Computed values

cubic NpS (neptunium monosulfide) (Pm-3m, #221); PBEsol+SOC; calculated band gap 0.00 eV
tetragonal AgBr7Cs2 (I4/mmm, #139); DD-RSH-CAM; calculated band gap 1.60 eV
trigonal I7Nb3Te (P3m1, #156), uniaxial strain ε = +0.8% along [11-20]; rev-vdW-DF2; conduction-band effective mass 0.80 m_0
cubic Au3O4P (P-43m, #215); LAK; electronic density of states near the Fermi level (within about 0.2 eV) 0.222 states/eV per atom
tetragonal MnOsTa2 (P4/mmm, #123); DFT-r2SCAN; net magnetization 0.00 μB/atom
rhombohedral CsF6Tc (R-3m, #166), biaxially strained by -3% in the (0001) plane; DFT-r2SCAN; energy relative to the unstrained structure 3.314 meV atom⁻¹; average of the two in-plane principal stresses (tension taken as positive) -0.915 GPa
CdClI (C2/m); r2SCAN+rVV10; conduction-band effective mass 0.29 m_0
BaCo2Ge (P63/mmc), at 3 GPa; DFT-HSE06; electronic density of states near the Fermi level (within about 0.2 eV) 0.256 states/eV per atom; electron spin polarization in an energy window around EF -25.87 %; largest atomic spin magnetic moment 1.917 μ_B